DFT results

Formula; Case; Theory; Remark; Cl Bader charge (ground state) [e]; Bader charge on core-ionised Cl, counting the hole's positive charge [e]; Extra electrons in the adsorbate's Bader volumes with the core hole relative to the ground state (overestimate of charge transfer)
amine-functionalized monoclinic HfO2(001) bearing 3.8 bridging NH2 and 3.8 bridging OH groups per square nanometer; "Cl atom (bonded to Hf of the surface; accepting an H bond from N) of reacted Cl2 (split into Cl (on Hf) and Cl (on N)), coverage 0.95 per nm²"; r²SCAN on r²SCAN+rVV10 geometries; "the surface is metastable, as it has a lower form; other products may be lower"; -0.72; 0.04; 0.21